At the revTPSS level, Al$_6$Ta$_2$W$_3$ [Amm2] (remark: doubtful: it includes the strain energy of another functional's geometry) shows a mixing enthalpy with respect to Cmmm Ta$_5$Al$_6$ and Cmmm W$_5$Al$_6$ of -1.120 meV/atom.
At the r2SCAN level, Al$_6$TaW$_4$ [Amm2] (remark: doubtful: the cell and its end members may not have kept one structure) shows a mixing enthalpy with respect to Cmmm Ta$_5$Al$_6$ and Cmmm W$_5$Al$_6$ of -2.286 meV/atom.